formula & space group & theory & result \\
\hline
In$_2$Zn$_2$Ti$_3$ & Cmmm, #65 & r2SCAN meta-GGA & equilibrium crystal shape (ECS) elongation 1.18; sphericity (Wulff construction) 0.92 \\
alpha-Zr$_5$Si$_4$ & - & r2SCAN meta-GGA & equilibrium crystal shape (ECS) elongation 1.03; flatness of the Wulff construction 1; fraction of the Wulff shape covered by the predominant {hkl} family 30 %; weighted surface energy of the Wulff shape 1.95 J/m^2; nanoparticle formation energy (size 5 nm) -0.673 eV/atom; sphericity (Wulff construction) 0.97 \\
Na2Zn2C12O12·2H2O & P21/c & r2SCAN meta-GGA & equilibrium crystal shape (ECS) elongation 1.59; flatness of the Wulff construction 1.707; fraction of the Wulff shape covered by the predominant {hkl} family 40 %; weighted surface energy of the Wulff shape 0.31 J/m^2; nanoparticle formation energy (size 5 nm) -1.005 eV/atom; sphericity (Wulff construction) 0.81 \\
La$_3$Ca$_3$Ge$_4$ & Amm2, #38 & r2SCAN meta-GGA & equilibrium crystal shape (ECS) elongation 1.05; flatness of the Wulff construction 1.065; weighted surface energy of the Wulff shape 0.97 J/m^2; nanoparticle formation energy (size 5 nm) -0.628 eV/atom; sphericity (Wulff construction) 0.96 \\
In$_2$Ca$_4$N & I4$_1$/amd, #141 & r2SCAN meta-GGA & equilibrium crystal shape (ECS) elongation 1.12; flatness of the Wulff construction 1; fraction of the Wulff shape covered by the predominant {hkl} family 33 %; weighted surface energy of the Wulff shape 0.86 J/m^2; nanoparticle formation energy (size 5 nm) -0.630 eV/atom; sphericity (Wulff construction) 0.95 \\
Ca$_5$Ge$_2$Bi & I4/mcm, #140 & r2SCAN+rVV10 & equilibrium crystal shape (ECS) elongation 1; flatness of the Wulff construction 1.11; weighted surface energy of the Wulff shape 0.867 J/m^2; nanoparticle formation energy (size 5 nm) -0.685 eV/atom; sphericity (Wulff construction) 0.97 \\
Ta$_5$ZrC$_6$ & C2/m, #12 & r2SCAN meta-GGA & equilibrium crystal shape (ECS) elongation 1; flatness of the Wulff construction 1; weighted surface energy of the Wulff shape 1.733 J/m^2; nanoparticle formation energy (size 5 nm) -0.573 eV/atom; sphericity (Wulff construction) 0.81 \\
Ca6Mg2Cd & P42/mnm & r2SCAN+rVV10 & equilibrium crystal shape (ECS) elongation 1.07; flatness of the Wulff construction 1; fraction of the Wulff shape covered by the predominant {hkl} family 32 %; weighted surface energy of the Wulff shape 0.661 J/m^2; nanoparticle formation energy (size 5 nm) 0.061 eV/atom; sphericity (Wulff construction) 0.95 \\
Mn$_3$Ni$_2$O$_8$ & C2/m, #12 & r2SCAN+U & equilibrium crystal shape (ECS) elongation 1.01; flatness of the Wulff construction 1.979; fraction of the Wulff shape covered by the predominant {hkl} family 36 %; weighted surface energy of the Wulff shape 1.14 J/m^2; nanoparticle formation energy (size 5 nm) -1.569 eV/atom; sphericity (Wulff construction) 0.86 \\
Ce$_3$GeTe$_2$ & C2/m, #12 & r2SCAN+rVV10 & equilibrium crystal shape (ECS) elongation 1; flatness of the Wulff construction 1; weighted surface energy of the Wulff shape 0.717 J/m^2; nanoparticle formation energy (size 5 nm) -1.291 eV/atom \\
MnP-type molybdenum monoarsenide & Pnma, #62 & r2SCAN meta-GGA & equilibrium crystal shape (ECS) elongation 1.11; flatness of the Wulff construction 1.08; fraction of the Wulff shape covered by the predominant {hkl} family 53 %; weighted surface energy of the Wulff shape 1.253 J/m^2; nanoparticle formation energy (size 5 nm) -0.094 eV/atom; sphericity (Wulff construction) 0.89 \\
GaAc$_5$Te$_4$ & I4/m, #87 & r2SCAN meta-GGA & equilibrium crystal shape (ECS) elongation 1; flatness of the Wulff construction 1.002; fraction of the Wulff shape covered by the predominant {hkl} family 42 %; weighted surface energy of the Wulff shape 0.51 J/m^2; nanoparticle formation energy (size 5 nm) -1.417 eV/atom; sphericity (Wulff construction) 0.84 \\